Computed values

bare TiN(100), reaction [C4H9S]* + ZnEt2 → Et* + [C4H9S]ZnEt (ZnEt2 = diethylzinc) at a full inhibitor layer of butanethiol (bound by BuSH → C4H9S* + ½ H2; 5.6 per nm²), 1.78 nm² cell, gas at 10 Pa by transition-state theory on r2SCAN+rVV10 (remark: not checked against measurements; from a constrained structure, not a true saddle; the products lie above the transition state; the reference layer relaxed to a lower form; the top may be a constrained point on the way into the layer; with estimated vibrations) -> log10 of the reactive sticking probability at 250 °C -19.4